Ca2AsCl (C2/c)
functional: DFT-HSE06
calculated least direct gap: 2.04 eV
calculated band gap with spin-orbit coupling: 2.02 eV

monoclinic Ba2CoO6Ru (Cm, #8)
functional: DFT-HSE06
calculated least direct gap: 1.76 eV

C6H6CdCl2N4 (P21/c)
functional: DFT-HSE06
calculated least direct gap: 4.22 eV
calculated band gap with spin-orbit coupling: 4.22 eV

Ca2Fe2Si5O14(OH) (P-1)
functional: r²SCAN+U
calculated least direct gap: 1.01 eV

monoclinic C3H3O3N2Br (P21/m, #11)
functional: DFT-HSE06
calculated least direct gap: 4.13 eV
calculated band gap with spin-orbit coupling: 4.13 eV

rhombohedral Al3B4O12Tl (R32, #155)
functional: DFT-r2SCAN
calculated least direct gap: 2.23 eV
calculated band gap with spin-orbit coupling: 2.08 eV

trigonal CeLaO2Se (P3m1, #156)
functional: DFT-HSE06
calculated least direct gap: 2.73 eV

C2H8Li2N8O8 (C2/c)
functional: DFT-HSE06
calculated least direct gap: 2.45 eV
calculated band gap with spin-orbit coupling: 2.38 eV